Computed values

Sr2P (R-3m, No. 166), (11-20) facet, 4.5 Å film by DFT-PBEsol -> surface energy 0.6 J/m²
V2IrC (P63/mmc, No. 194), (11-20) facet, 5.6 Å film by DFT-r2SCAN -> surface energy 3.3 J/m²
RbCl2 (I4/mmm, No. 139), (100) facet, 11.2 Å film by DFT (LDA) (remark: doubtful: it includes the strain energy of another functional's geometry) -> surface energy 0.3 J/m²
ordered Ba1.5Sr1.5Mg (Immm, No. 71), (100) facet, 8.9 Å film by SG4 (remark: doubtful: it includes the strain energy of another functional's geometry) -> surface energy 0.4 J/m²
Ta5Sn (Cmmm, No. 65), (010) facet, 6.8 Å film by r²SCAN+SOC -> surface energy 3.2 J/m²
CaZrP2 (R3m), (11-20) surface, 9.4 Å film by optB86b-vdW (remark: doubtful: it includes the strain energy of another functional's geometry) -> surface energy 1.3 J/m²
ordered Hf0.8Zr0.2C (I4/m, No. 87), (110) facet, 10.3 Å film by DFT-HSE06 (remark: doubtful: it includes the strain energy of another functional's geometry) -> surface energy 2.8 J/m²
PbTe2 (Pa-3, No. 205), (001) facet, 7.6 Å film by DFT (LDA) (remark: doubtful: it includes the strain energy of another functional's geometry) -> surface energy 0.2 J/m²
Pd7Ni5 (C2/m, No. 12), (100) facet, 5.4 Å film by MACE-MPA-0 (machine-learned potential) -> surface energy 1.6 J/m²
RhPd4Ni4 (I4/mmm, No. 139), (110) facet, 22.4 Å film by MACE-MPA-0 (machine-learned potential) -> surface energy 1.6 J/m²
CdO (cadmium monoxide) (Fm-3m, No. 225), (001) facet, 21.2 Å film by SOGGA -> surface energy 0.7 J/m²; vs measured: CdO (Fm-3m): mean surface energy 0.5 J/m² (rough surface enthalpy from heat of dissolution of powder, heat of solution calorimetry)
Sr2Cu2Zn (Immm, No. 71), (100) facet, 4.2 Å film by DFT-PBEsol -> surface energy 0.7 J/m²
SrNiGa3 (I4mm, No. 107), (100) facet, 6.4 Å film by r²SCAN+rVV10 -> surface energy 1.2 J/m²
Ru3Ir (Imm2), (100) surface, 8.1 Å film by DFT (LDA) (remark: doubtful: it includes the strain energy of another functional's geometry) -> surface energy 4.3 J/m²
scheelite scandium orthovanadate, (001) facet, 13.2 Å film by DFT-r2SCAN -> surface energy 0.7 J/m²
La4YSe5 (I4/mmm), (110) surface, 11.9 Å film by r²SCAN+rVV10 -> surface energy 0.7 J/m²
TiVGe (I4/mmm), (001) surface, 20.8 Å film by r²SCAN+D3(BJ) -> surface energy 2.2 J/m²
Pd2Au (C2/c, No. 15), (001) facet, 9.2 Å film by DFT-PBEsol -> surface energy 1.4 J/m²
LiNbIrAl (F-43m, No. 216), (110) facet, 8.6 Å film by MACE-MPA-0+D3(BJ) (machine-learned potential) -> surface energy 2.5 J/m²
Zr5In3 (Fmmm, No. 69), (110) facet, 12.7 Å film by PET-OMAD-S (machine-learned potential) -> surface energy 1.4 J/m²
NbMo2Al8 (C2/m, No. 12), (100) facet, 4.5 Å film by HSE12s (remark: doubtful: it includes the strain energy of another functional's geometry) -> surface energy 2.2 J/m²
Zr2PdH2 (I4/mmm, No. 139), (100) facet, 4.7 Å film by DFT-r2SCAN -> surface energy 1.8 J/m²
InAl3P2As2 (Cm, No. 8), (010) facet, 10.0 Å film by DFT-PBEsol -> surface energy 0.8 J/m²
LaAg8Te6 (R-3, No. 148), (10-11) facet, 12.6 Å film by DFT-PBEsol -> surface energy 0.3 J/m²